{"compound": "Fr₂ZnBr₄", "space_group": "P2₁/m, monoclinic", "method": "r²SCAN+rVV10", "average Bader charge of Fr [e]": 0.86, "average Bader charge of Zn [e]": 1.00, "average Bader charge of Br [e]": -0.68}
{"compound": "Sr₂Ag₅Ga₂", "space_group": "P4/mmm, tetragonal", "method": "r2SCAN", "average Bader charge of Sr [e]": 1.39, "average Bader charge of Ag [e]": -0.52, "average Bader charge of Ga [e]": -0.08}
{"compound": "Ca3PtGe3", "space_group": "C2/m", "method": "r2SCAN", "average Bader charge of Ca [e]": 1.37, "average Bader charge of Pt [e]": -1.37, "average Bader charge of Ge [e]": -0.91}
{"compound": "C₄H₇AsO₂S₂", "space_group": "Fdd2, orthorhombic", "method": "r²SCAN+rVV10", "average Bader charge of C [e]": 0.21, "average Bader charge of H [e]": 0.14, "average Bader charge of As [e]": 1.18, "average Bader charge of O [e]": -1.16, "average Bader charge of S [e]": -0.34}
{"compound": "KTiHF₆", "space_group": "P1, triclinic", "method": "r2SCAN", "average Bader charge of K [e]": 0.93, "average Bader charge of Ti [e]": 2.52, "average Bader charge of H [e]": 0.75, "average Bader charge of F [e]": -0.70}
{"compound": "Pt3Sn2Bi", "space_group": "Cmcm", "method": "r2SCAN", "average Bader charge of Pt [e]": -0.84, "average Bader charge of Sn [e]": 0.92, "average Bader charge of Bi [e]": 0.68}
{"compound": "Na₄CaSi₂Se₆", "space_group": "C2, monoclinic", "method": "r2SCAN", "average Bader charge of Na [e]": 0.86, "average Bader charge of Ca [e]": 1.51, "average Bader charge of Si [e]": 1.67, "average Bader charge of Se [e]": -1.38}
{"compound": "Mg₂Mn₁₂P₇", "space_group": "P6̄, hexagonal", "method": "r2SCAN", "average Bader charge of Mg [e]": 1.67, "average Bader charge of Mn [e]": 0.55, "average Bader charge of P [e]": -1.42}
{"compound": "ZnInCl3", "space_group": "P1", "method": "r²SCAN+rVV10", "average Bader charge of Zn [e]": 1.17, "average Bader charge of In [e]": 0.81, "average Bader charge of Cl [e]": -0.66}
{"compound": "anti-post-perovskite V₃PN", "method": "r2SCAN", "average Bader charge of V [e]": 1.13, "average Bader charge of P [e]": -1.66, "average Bader charge of N [e]": -1.72}
{"compound": "NaBi₂PaS₆", "space_group": "R3, rhombohedral", "method": "r²SCAN+rVV10", "average Bader charge of Na [e]": 0.86, "average Bader charge of Bi [e]": 1.43, "average Bader charge of Pa [e]": 2.35, "average Bader charge of S [e]": -1.01}
{"compound": "Zr₂CN", "space_group": "R3̄m, rhombohedral", "method": "r2SCAN", "average Bader charge of Zr [e]": 2.03, "average Bader charge of C [e]": -2.15, "average Bader charge of N [e]": -1.90}
{"compound": "C14 FeBe₂", "space_group": "P6₃/mmc, hexagonal", "method": "r2SCAN", "average Bader charge of Fe [e]": -0.56, "average Bader charge of Be [e]": 1.28}
{"compound": "MgGa₂Al", "space_group": "Pnma, orthorhombic", "method": "r2SCAN", "average Bader charge of Mg [e]": 1.55, "average Bader charge of Ga [e]": -1.07, "average Bader charge of Al [e]": 0.59}
{"compound": "Ta₂GaB", "space_group": "P6₃/mmc, hexagonal", "method": "r2SCAN", "average Bader charge of Ta [e]": 1.25, "average Bader charge of Ga [e]": -0.71, "average Bader charge of B [e]": -1.80}
{"compound": "C15H14N2O6", "space_group": "P-1", "method": "r²SCAN+rVV10", "average Bader charge of C [e]": 0.31, "average Bader charge of H [e]": 0.15, "average Bader charge of O [e]": -0.98, "average Bader charge of N [e]": -0.47}